First-principles data

* bare monoclinic HfO2(001), surface Hf atom (bonded to 5 O, and to N of the adsorbate; 0.9 Å below the adsorbate-free surface's top heavy atom) beside intact adsorbed N2O, coverage 0.95 per nm²: r2SCAN ΔSCF on r2SCAN+rVV10 geometries (remark: its lab check passed, but had no case like this; the surface is metastable, as it has a lower form; less sure for a transition metal in a compound) Hf 4f7/2 chemical shift referenced to the substrate's own Hf 4f7/2 line 0.31 eV, initial-state part of BE(Hf 4f7/2) − BE(substrate Hf 4f7/2) 0.09 eV, final-state component of the Hf 4f7/2 CLS (referenced to the substrate line) 0.22 eV